First-principles data

| compound | symmetry | case | functional | result |
|---|---|---|---|---|
| zincblende AsIn | - | uniaxially strained by +1.5% along [111] | GFN1-xTB (tight binding) | lowest optical phonon at the zone centre (negative if imaginary) 225.1 cm⁻¹ |
| ordered W0.5Mo0.5SSe | Pm, #6 | (001) biaxial strain, ε = +1.5% | MACE-MPA-0+D3(BJ) (machine-learned potential) | volume 19 Å³ per atom |